Crystal & Space group & System & Theory & Remark & ¹⁷⁷Hf Fermi contact hyperfine interaction [MHz] & ¹⁷⁷Hf anisotropic hyperfine parameter b (A∥ = a + 2b) [MHz] \\
\hline
o-HfO$_{2}$ & Pca2$_{1}$ & hydrogen-yttrium pair ($\mathrm{H_{i}}$–$\mathrm{Y_{Hf}}$), charge +1, spin 1/2, about C1 symmetry, nucleus: Hf with 7 O at 2.03 to 2.31 Å, 4.53 Å from the atom with the most spin & DD-PBE0 on HSE06 geometries & the electron may be partly the host's own; the isotropic part lacks core polarization & 1.76 & 2.37 \\
HfSiO4 & I41/amd & La on Hf's site next to La on Hf's site, charge -1, spin 1/2, about C2h symmetry, nucleus: Hf with 8 O at 2.07 to 2.33 Å, 4.51 Å from the atom with the most spin, mean of 2 alike & r²SCAN on HSE06 geometries & the isotropic part lacks core polarization & -1.02 & 1.69 \\
ordered Hf$_{0.5}$Zr$_{0.5}$O$_{2}$ & Pc & tungsten-fluorine pair ($\mathrm{W_{Hf}}$–$\mathrm{F_{O}}$), polar orthorhombic phase, Hf and Zr in alternate (001) planes, charge +1, spin 1, on the O site with 2 Hf and 1 Zr at a mean 2.11 Å, about C1 symmetry, nucleus: Hf with 7 O at 2.05 to 2.26 Å, 3.48 Å from the atom with the most spin & DD-PBE0 on HSE06 geometries & hardly checked against measurements for such a metal; the isotropic part lacks core polarization & 6.93 & 0.35 \\
Ga1 In1 O4 Zn1 & P2/m & zinc-hafnium pair ($\mathrm{Zn_{Ga}}$–$\mathrm{Hf_{In}}$), Ga and Zn ordered in rows, charge +1, spin 1/2, on the In site with 6 O at a mean 2.19 Å, about Cs symmetry, nucleus: Hf with 7 O at 2.08 to 2.33 Å, part of the defect, 6.18 Å from the atom with the most spin & DD-PBE0 on HSE06 geometries & the isotropic part lacks core polarization & -0.12 & 0.02 \\